DFT results

InGaAlN₃ (Pmm2, #25), Pmm2 atomic arrangement with 20% mixed pairs by HSE06 (remark: doubtful: it includes the strain energy of another functional's geometry) -> energy measured from that of the Pmm2 ordering with an unlike-pair fraction of 60% 3.586 meV atom⁻¹